Calculated properties

| formula | space group | functional | remark | mixing energy relative to LaSe2 and LaS2 in the P21/c structure [meV atom⁻¹] |
|---|---|---|---|---|
| La4Se7S | P1 | r2SCANh | doubtful: it includes the strain energy of another functional's geometry | 0.749 |
| La4Se3S5 | P1 | MS1 | doubtful: it includes the strain energy of another functional's geometry | 7.470 |